Compound & System & Method & Remark & Result \\
\hline
H* + SiF* → Si* + HF* on Ru(0001) & - & optB88-vdW//rev-vdW-DF2 & not checked against measurements & reaction energy with each species adsorbed separately 2.02 eV \\
elementary step WBr₅* + SiI₃* → WBr₄* + SiBrI₃* on Si-terminated tetragonal WSi₂(112) & - & rev-vdW-DF2 & this method puts whole depositions too far uphill; the surface itself rearranges; an adsorbate has partly split & reaction energy with each species adsorbed separately -0.29 eV \\
SiCl(CH₃)₂* → SiClCH₃* + CH₃* on Ir(111) & - & RPBE//rev-vdW-DF2 & not checked against measurements & reaction energy with each species adsorbed separately -0.24 eV \\
SiO₂(101) surface (α-cristobalite) bearing 4.9 OH/nm² as single silanols & reaction O-SiMe2(NMe2)* + OH → O-SiMe(NMe2)(CH2)* + H2O (hydrogen abstraction by a radical; following O-H* + SiMe2(NMe2)2 → O-SiMe2(NMe2)* + HNMe2; the grafted Si is bonded to one O of the surface), lateral cell area of 1.63 nm² & HSE06-D3(BJ)//r²SCAN+rVV10 & not checked against measurements & reaction energy after desorption of the gaseous product, relative to the separated reactants -0.70 eV; E_rxn with the gaseous product still adsorbed, relative to the separated reactants -0.84 eV; product desorption energy 0.14 eV \\
a-Si₃N₄ with an areal density of 4.3 per nm² for NH₂ and 4.3 per nm² for NH & reaction N-H* + Ru(tmm)(CO)3 → N-Ru(CO)3(tmm·H)* (Ru(tmm)(CO)3 = tricarbonyl(trimethylenemethane)ruthenium) at a full inhibitor layer of acetylacetone (enol) (bound by Hacac + NH2* → C5H7O2* + NH3; 3.4 per nm²), less one molecule per cell,, slab cell with a surface area of 1.16 nm² & optB88-vdW//r²SCAN+rVV10 & not checked against measurements; its edge-sharing tetrahedra may be unusually reactive; one patch of a glass that a learned potential made; other bonds change too; the slab has a lower form & reaction energy from the separated reactants to the adsorbed products 0.63 eV \\
elementary step Ir(cyclo[C(CHCH₃)CHCHCHCH])* → Ir* + cyclo[C(CHCH₃)CHCHCHCH]* over IrAl(110) with mixed Al/Ir termination & - & optB88-vdW//rev-vdW-DF2 & this method puts whole depositions too far uphill & reaction energy with each species adsorbed separately 0.64 eV \\
germanium (100)-(2×1) with a single chlorine on each dimer atom & etch step (*Ge)GeCl3 + Cl2(g) → *GeCl + GeCl4(g) (Cl2 breaking the last Ge-Ge back bond; once the site has reacted with 2 Cl2), A = 1.28 nm² per surface cell & HSE06-D3(BJ)//r²SCAN+rVV10 & not checked against measurements; includes the strain of a crowded layer & ΔE_r from isolated reactants to desorbed products -2.92 eV \\
*SiH₂Cl → *SiH₂ + *Cl over Mo(111) & - & r²SCAN+rVV10//rev-vdW-DF2 & not checked against measurements & reaction energy with each species adsorbed separately -0.85 eV \\